## gallium(III) nitride, interstitial Ti atom, charge +2, spin 1, about C3v symmetry, nucleus: Ga with 4 N at 1.94 to 1.98 Å, 3.79 Å from the atom with the most spin, mean of 3 alike
PBEsol on HSE06 geometries results
remark: the isotropic part lacks core polarization
isotropic ⁶⁹Ga hyperfine coupling a: 15.6 MHz
axial ⁶⁹Ga hyperfine coupling b (A∥ = a + 2b): 0.41 MHz